Simulation summary

- intermetallic LaMg₄Ag₂ (I4/mmm): r2SCAN E_form -0.10 eV per atom
- intermetallic UCo (I2₁3): r2SCAN E_form -0.13 eV per atom
- YGe₆₄ (yttrium germanide) (P4̄3m): r2SCAN E_form 0.03 eV per atom
- Ti6RhGa5 (P4/mmm): r2SCAN E_form -0.56 eV per atom
- BeInGaSe4 (I-4): r2SCAN E_form -0.77 eV per atom
- CaSO₃ (Pnma): r2SCAN E_form -2.27 eV per atom; vs experimental value: CaSO3 (phase not stated): formation enthalpy = -2.396 eV/atom (298 K)
- intermetallic Ca₂Pd₄In₃ (Cmce): r2SCAN E_form -0.72 eV per atom
- BaAlGe (barium aluminum germanide) (P6̄m2): r2SCAN E_form -0.57 eV per atom
- A-site-ordered perovskite YCu₃Cr₄O₁₂: r²SCAN+U E_form -2.02 eV per atom
- Cu2CdGeTeSe3 (Cm): B3LYP E_form -0.43 eV per atom
- Ba5Pd2Au5 (C2/m): r2SCAN E_form -0.74 eV per atom
- Ba₃Pt₇B₂ (barium platinum boride) (R3̄m): r2SCAN E_form -0.76 eV per atom
- Hf₃CBi (Cmcm): r²SCAN+rVV10 E_form -0.61 eV per atom
- Cu₃PSe₄ (I4̄2m): r2SCAN E_form -0.20 eV per atom
- Fe2C (Pnnm): r²SCAN+rVV10 E_form 0.18 eV per atom; vs experimental value: Fe2C (phase not stated): formation enthalpy = 20.6 kJ/mol (298 K)
- lacunar spinel GaV4Se8 (F-43m): r2SCAN E_form -0.92 eV per atom